DFT results

crystal; symmetry; system; functional; remark; phonon mean free path Λ corresponding to a normalized cumulative thermal conductivity of 10% [nm]; phonon mean free path Λ corresponding to a normalized cumulative thermal conductivity of 50% [nm]; phonon mean free path Λ corresponding to a normalized cumulative thermal conductivity of 90% [nm]
wurtzite GaN; P63mc; T = 300 K, BTE-RTA; r²SCAN + Boltzmann transport (3- and 4-phonon and isotope scattering); -; 73; 360; 5000
zinc-blende GeSi; -; site disorder neglected, 300 K, relaxation-time approx.; PBEsol (partly with r²SCAN force constants) + Boltzmann transport (3- and 4-phonon and isotope scattering); the real, disordered material conducts heat much less well; 63; 870; 5700